Task: estimate the PBE result for PbGa<sub>2</sub>O<sub>4</sub> (space group Cc) (+1.5% biaxial strain in the (001) plane, other dimensions held) (remark: doubtful).
Answer: hole mass (harmonic mean over directions) 2.916 m_e

Q: What does r²SCAN+rVV10 give for a nanosheet of ordered HfS<sub>0.5</sub>Se<sub>1.5</sub>?
A: The electron affinity is 5.0 eV.

Q: What does PET-OMAD-S (machine-learned potential) give for hcp Pd (space group P6<sub>3</sub>/mmc) (+1% biaxial strain in the (10-10) plane)?
A: The energy relative to the unstrained cell is 1.578 meV/atom and the mean in-plane stress, positive in tension is 1.830 GPa.

Q: What does PBEsol give for ordered Sn<sub>0.5</sub>Ge<sub>0.5</sub>O<sub>2</sub> (space group P2<sub>1</sub>/c) (+1.6% biaxial strain in the (001) plane) (remark: without LO-TO splitting)?
A: The highest zone-center phonon frequency is 671 cm-1.

Task: estimate the PET-MAD-S 1.6 (machine-learned potential) result for Li<sub>2</sub>TiWO<sub>6</sub> (space group P4/m).
Answer: lowest optical phonon at the zone centre (negative if imaginary) -234.2 cm⁻¹

Task: estimate the rSCAN result for LaPdGa<sub>2</sub> (space group Cmmm) (at 9 GPa).
Answer: density of states within about 0.2 eV of the Fermi level 0.558 states/eV per atom

Q: What does BLYP give for Pb<sub>2</sub>BiTaO<sub>6</sub> (space group P4/mmm)?
A: The lowest optical phonon at the zone centre (negative if imaginary) is -275.6 cm⁻¹.

Task: estimate the PBE result for In6Ga2Te7S (space group Amm2).
Answer: volume 32 Å³/atom

Q: What does PET-MAD-S 1.6+D3(BJ) (machine-learned potential) give for ordered MoSe<sub>1.5</sub>Te<sub>0.5</sub> (space group P3m1) (-1.5% uniaxial strain along [0001])?
A: The volume is 22 Å³/atom.

Q: What does PBE give for Zn<sub>3</sub>Ge<sub>2</sub> (space group P4/mbm)?
A: The density is 6.169 g/cm³, the mean distance to the nearest neighbour is 2.662 Å, the lattice constant a is 6.813 Å, the lattice constant c is 3.960 Å and the mean distance from the Zn site to its first shell of neighbours is 3.118 Å.

Q: What does r²SCAN give for stannite Cu2CdSnSe4 (space group I-42m) (-1.6% biaxial strain in the (001) plane)?
A: The lowest optical phonon at the zone centre (negative if imaginary) is 47.24 cm⁻¹.

Q: What does revPBE give for Pb<sub>4</sub>CGe<sub>3</sub> (space group Amm2)?
A: The calculated band gap is 0.0 eV.